First-principles data

We ran r2SCAN-D4//ωB97X-D3(BJ) on the product complex of the gas-phase abstraction Co(tmeda)Cl2 + NH2 → Co(CH3N(CH3)CH2CHN(CH3)CH3)Cl2 + NH3 (triplet; tmeda: tetramethylethylenediamine) (remark: not checked against measurements; spin-contaminated) and found that its enthalpy at 298 K relative to the separated reactants is -136.1 kJ/mol.
We ran ωB97M-V//ωB97X-D3(BJ) on the precursor complex for gas-phase protolysis, Sc(N(CH3)2)3 + HCOOH → Sc(N(CH3)2)2(HCOO) + HN(CH3)2 (singlet state) (remark: not checked against measurements) and found that its enthalpy at 298 K relative to the separated reactants is -62.8 kJ/mol.
When the product complex of the gas-phase ligand exchange Ir(hfac)(CO)2 + BH3 → IrH(CO)2 + BH2OC(CF3)(CHC(CF3)(O)) (singlet; hfac: hexafluoroacetylacetonate) is calculated with r2SCAN-D4//ωB97X-D3(BJ) (remark: not checked against measurements), the enthalpy at 298 K relative to the separated reactants is -82.5 kJ/mol.
We ran ωB97M-V//ωB97X-D3(BJ) on the reactant complex of the gas-phase protolysis WHCp2F + HF → WCp2F2 + H2 (singlet) (remark: not checked against measurements) and found that its enthalpy at 298 K relative to the separated reactants is -62.5 kJ/mol.
When the encounter complex of NbCl5 and SiHCl preceding the gas-phase insertion that yields Nb(SiHCl2)Cl4 (singlet state) is calculated with PW6B95-D3(BJ)//ωB97X-D3(BJ) (remark: not checked against measurements), the enthalpy at 298 K relative to the separated reactants is -112.1 kJ/mol.
When the reactant complex of the gas-phase reaction Hf(N(CH3)2)3Cp + cyclo[NHSiH2NHSiH2] → Hf(NHSiH2NHSiH2(cyclo[CHCHCHCHCH]))(N(CH3)2)3 (singlet; second reactant: a molecular model of a silazane ring of two Si; surface modeled: silicon nitride) is calculated with PBE0-D3(BJ)//ωB97X-D3(BJ) (remark: not checked against measurements; a structure keeps a stray imaginary mode), the enthalpy at 298 K relative to the separated reactants is -47.7 kJ/mol.
When the product complex of the gas-phase protolysis RuOF4 + HN(CH3)2 → RuO(N(CH3)2)F3 + HF (singlet) is calculated with PBE0-D3(BJ)//ωB97X-D3(BJ) (remark: not checked against measurements), the enthalpy at 298 K relative to the separated reactants is -143.1 kJ/mol.
We ran r2SCAN-D4//ωB97X-D3(BJ) on the product complex (PC) for the ligand exchange WOF4(g) + GeH4(g) → WH(O)F3(g) + GeH3F(g) (singlet state) (remark: not checked against measurements) and found that its enthalpy at 298 K relative to the separated reactants is 44.5 kJ/mol.
When the reactant complex of the gas-phase abstraction Ti(N(CH3)2)2Cl2 + Cl → Ti(CH3NCH2)(N(CH3)2)Cl2 + HCl (doublet) is calculated with r2SCAN-D4//ωB97X-D3(BJ) (remark: not checked against measurements), the enthalpy at 298 K relative to the separated reactants is -179.6 kJ/mol.
We ran PW6B95-D3(BJ)//ωB97X-D3(BJ) on the RC of IrCl(CO)2 + N2O -> IrOCl(CO)2 + N2 (gas-phase oxygen transfer) (singlet state) (remark: not checked against measurements; strong spin-orbit coupling is left out) and found that its enthalpy at 298 K relative to the separated reactants is -42.4 kJ/mol.
When the gas-phase Hf(CH3)3F···Al(CH3)3 adduct formed prior to ligand exchange to Hf(CH3)4 and Al(CH3)2F (singlet state) is calculated with r2SCAN-D4//ωB97X-D3(BJ) (remark: not checked against measurements), the enthalpy at 298 K relative to the separated reactants is -75.2 kJ/mol.
When the product complex of the gas-phase protolysis RuHCl3 + H2 → RuH2Cl2 + HCl (singlet) is calculated with PW6B95-D3(BJ)//ωB97X-D3(BJ) (remark: not checked against measurements; a ground state's spin is unsure), the enthalpy at 298 K relative to the separated reactants is 20.7 kJ/mol.
We ran ωB97M-V//ωB97X-D3(BJ) on the product complex (PC) for the ligand exchange PtF6(g) + SiH2Cl2(g) → PtHF5(g) + SiHCl2F(g) (triplet spin state) (remark: not checked against measurements; strong spin-orbit coupling is left out) and found that its enthalpy at 298 K relative to the separated reactants is -267.6 kJ/mol.
When an intermediate of the gas-phase ligand exchange Sc(Me-amd)Cp2 + AlH3 → ScHCp2 + AlH2(Me-amd) (singlet, with both the old and the new bonds; Me-amd: N,N'-dimethylacetamidinate) is calculated with PBE0-D3(BJ)//ωB97X-D3(BJ) (remark: not checked against measurements), the enthalpy at 298 K relative to the separated reactants is -158.2 kJ/mol.
When the product-side complex on the gas-phase silylation pathway from RhCl3 + SiH2Cl2 to Rh(SiHCl2)Cl2 + HCl (singlet state) is calculated with ωB97M-V//ωB97X-D3(BJ) (remark: not checked against measurements; a ground state's spin is unsure), the enthalpy at 298 K relative to the separated reactants is -170.3 kJ/mol.
When the reactant complex of the gas-phase reaction MoH2Cp2 + Si(NH2)(OSiH3)3 → MoH2(NH2)Cp + Si(OSiH3)3(cyclo[CHCHCHCHCH]) (singlet; second reactant: a molecular model of an amino group on oxide; surface modeled: silicon oxynitride) is calculated with PW6B95-D3(BJ)//ωB97X-D3(BJ) (remark: not checked against measurements), the enthalpy at 298 K relative to the separated reactants is -37.0 kJ/mol.
When the reactant complex of the gas-phase ligand exchange W((CH3)3CN)2(N(CH3)2)2 + BH3 → WH((CH3)3CN)2(N(CH3)2) + BH2N(CH3)2 (singlet state) is calculated with PW6B95-D3(BJ)//ωB97X-D3(BJ) (remark: not checked against measurements), the enthalpy at 298 K relative to the separated reactants is -172.8 kJ/mol.
When the product complex of the gas-phase protolysis Cu(P(CH3)3)Cp + CH3OH → Cu(P(CH3)3)(CH3O) + CpH (singlet state) is calculated with ωB97M-V//ωB97X-D3(BJ) (remark: not checked against measurements), the enthalpy at 298 K relative to the separated reactants is 46.4 kJ/mol.
We ran PW6B95-D3(BJ)//ωB97X-D3(BJ) on the gas-phase NiCl2···SiH(CH3)3 adduct formed prior to ligand exchange to NiHCl and SiCl(CH3)3 (triplet spin state) (remark: not checked against measurements) and found that its enthalpy at 298 K relative to the separated reactants is -60.5 kJ/mol.
When the reactant complex of the gas-phase abstraction Sc(Me-amd)3 + CH3 → Sc(CH3NC(CH2)NCH3)(Me-amd)2 + CH4 (doublet; Me-amd: N,N'-dimethylacetamidinate) is calculated with PBE0-D3(BJ)//ωB97X-D3(BJ) (remark: not checked against measurements), the enthalpy at 298 K relative to the separated reactants is -10.7 kJ/mol.
We ran PBE0-D3(BJ)//ωB97X-D3(BJ) on the gas-phase complex formed between NbBr5 and (CH3)2NNH2 before protolysis releases HBr and leaves Nb(CH3N(CH3)NH)Br4 (singlet state) (remark: not checked against measurements) and found that its enthalpy at 298 K relative to the separated reactants is -101.1 kJ/mol.
When the gas-phase ScBr3···SiH(CH3)3 adduct formed prior to ligand exchange to ScHBr2 and SiBr(CH3)3 (singlet state) is calculated with r2SCAN-D4//ωB97X-D3(BJ) (remark: not checked against measurements), the enthalpy at 298 K relative to the separated reactants is -75.2 kJ/mol.
We ran PBE0-D3(BJ)//ωB97X-D3(BJ) on the product complex of the gas-phase ligand exchange Hf(N(CH3)2)4 + SiH2I2 → Hf(N(CH3)2)3I + SiH2IN(CH3)2 (singlet) (remark: not checked against measurements) and found that its enthalpy at 298 K relative to the separated reactants is -142.3 kJ/mol.
We ran r2SCAN-D4//ωB97X-D3(BJ) on the product complex (PC) for the ligand exchange MoOCl4(g) + Ga(CH3)3(g) → MoO(CH3)Cl3(g) + Ga(CH3)2Cl(g) (singlet state) (remark: not checked against measurements) and found that its enthalpy at 298 K relative to the separated reactants is -112.0 kJ/mol.
We ran ωB97M-V//ωB97X-D3(BJ) on the gas-phase RhF6···In(CH3)3 adduct formed prior to ligand exchange to Rh(CH3)F5 and In(CH3)2F (quartet electronic state) (remark: not checked against measurements) and found that its enthalpy at 298 K relative to the separated reactants is -426.9 kJ/mol.
When the reactant complex of the gas-phase abstraction Rh(Me-amd)(CO)2 + CH3 → Rh(CH3NC(CH2)NCH3)(CO)2 + CH4 (doublet; Me-amd: N,N'-dimethylacetamidinate) is calculated with PW6B95-D3(BJ)//ωB97X-D3(BJ) (remark: not checked against measurements), the enthalpy at 298 K relative to the separated reactants is -6.0 kJ/mol.
We ran ωB97M-V//ωB97X-D3(BJ) on the product complex of the gas-phase protolysis Ir(Me-amd)(CO)2 + HCOOH → Ir(HCOO)(CO)2 + HMe-amd (singlet; HMe-amd: N,N'-dimethylacetamidine, Me-amd: N,N'-dimethylacetamidinate) (remark: not checked against measurements) and found that its enthalpy at 298 K relative to the separated reactants is -91.7 kJ/mol.
We ran PBE0-D3(BJ)//ωB97X-D3(BJ) on the reactant complex of the gas-phase addition Mo((CH3)3CN)2Cl2 + BH3 → MoH(BH2NC(CH3)3)((CH3)3CN)Cl2 (singlet) (remark: not checked against measurements) and found that its enthalpy at 298 K relative to the separated reactants is -85.7 kJ/mol.
We ran PW6B95-D3(BJ)//ωB97X-D3(BJ) on the prereaction complex for gas-phase formation of Hf(NH2)3I and HI from Hf(NH2)2I2 and NH3 by protonolysis (singlet state) (remark: not checked against measurements) and found that its enthalpy at 298 K relative to the separated reactants is -79.9 kJ/mol.
When the entrance-channel complex of the gas-phase Ru(CH2CHCH2)2 + HCl → RuH(CH2CHCH2)2Cl oxidative addition (singlet state) is calculated with PW6B95-D3(BJ)//ωB97X-D3(BJ) (remark: not checked against measurements), the enthalpy at 298 K relative to the separated reactants is -36.8 kJ/mol.
When the prereaction complex for gas-phase formation of WO2(OH)2 and HCl from WO2(OH)Cl and H2O by protonolysis (singlet state) is calculated with PBE0-D3(BJ)//ωB97X-D3(BJ) (remark: not checked against measurements), the enthalpy at 298 K relative to the separated reactants is -39.2 kJ/mol.
We ran r2SCAN-D4//ωB97X-D3(BJ) on the gas-phase HfHI3···AlH3 adduct formed prior to ligand exchange to HfH2I2 and AlH2I (singlet state) (remark: not checked against measurements) and found that its enthalpy at 298 K relative to the separated reactants is -173.1 kJ/mol.